{"formula": "SrSiO3", "sg": "Pm-3m", "case": "Mg substituting for Sr, 1 in 8", "xc": "HSE06 hybrid DFT", "computed largest gap near E_F [eV]": 4.984, "computed HOMO-LUMO energy gap ΔE_HL [eV]": 4.984}
{"formula": "Ta2Nb", "sg": "P-3m1", "xc": "r2SCAN meta-GGA", "length of lattice vector a [angstrom]": 4.667, "unit-cell parameter c [angstrom]": 2.874, "crystal density [g/cc]": 13.93, "mean nearest-neighbor separation [angstrom]": 2.837, "shortest interatomic distance d_min [angstrom]": 2.837}
{"formula": "Au₅Ni", "sg": "C2/m", "xc": "HSE06 hybrid DFT", "density of states within about 0.2 eV of the Fermi energy [states/eV per atom]": 0.300}
{"formula": "Cl₂PdSe₆", "sg": "P2₁/c", "case": "neutral Cl-on-Pd antisite defect (ClPd), 36-atom cell, from the pure elements", "xc": "r²SCAN+rVV10", "defect formation energy [eV]": 2.01}
{"formula": "Hf2Mn3Fe", "sg": "R-3m", "case": "neutral Mn-on-Fe antisite, 24-atom cell, from the pure elements", "xc": "DFT (PBEsol)", "defect formation energy [eV]": 0.13}
{"formula": "Cu₂MgSe₄Sn", "sg": "P4̄2m", "xc": "r2SCAN meta-GGA", "remark": "doubtful: the average over energy may be far from the value at the Fermi level itself, and can even change the other way", "density of states within about 0.4 eV of the Fermi energy [states/eV per atom]": 0.227}
{"formula": "Br₆K₂Os", "sg": "C2/m", "case": "(001) slab, 17.8 Å film", "xc": "HSE06 hybrid DFT", "maximum site-projected spin moment [μ_B]": 1.477}
{"formula": "Al₃As₂InP₂", "sg": "Cm", "case": "(010) slab, 4.0 Å film", "xc": "HSE06 hybrid DFT", "computed E_g (direct) [eV]": 2.880}
{"formula": "Ba2Mg2BiAsH2", "sg": "P21/m", "xc": "PET-OMAD-S (machine-learned potential)", "B_0 [GPa]": 30}
{"formula": "AuBaSbTe₃", "sg": "P2₁/m", "case": "(010) slab, 11.1 Å film", "xc": "HSEsol", "ionisation energy [eV]": 4.82}
{"formula": "Ag₂AsS₂Se₂Zn", "sg": "C2", "xc": "PET-MAD-S 1.6 (machine-learned potential)", "ΔE_f [eV per atom]": -0.26}
{"formula": "GeMnSc", "sg": "I4/mmm", "case": "(001) slab, 13.4 Å film", "xc": "DFT (PBEsol)", "computed bandgap energy [eV]": 0.00}
{"formula": "As₂GdNi₄", "sg": "P4₂/mnm", "case": "(100) slab, 7.2 Å film", "xc": "HSE06 hybrid DFT", "magnetic moment [μ_B/atom]": 1.42}
{"formula": "Ag4In4Se3S5", "sg": "P1", "xc": "MACE-MPA-0 (machine-learned potential)", "atomic volume [Å³/atom]": 26.8}
{"formula": "D022 TiAl3", "sg": "I4/mmm", "case": "Au substituting for Al (site 1 of 2), 1 in 27", "xc": "DFT (PBEsol)", "density of states within about 0.4 eV of the Fermi energy [states/eV per atom]": 0.531}
{"formula": "NiRh₄Zn", "case": "(100)-oriented film, about 13 Å thick (on the ordered crystal's own axes), with Fe for the outermost Ni", "xc": "DFT (PBEsol)", "work function Φ [eV]": 5.14}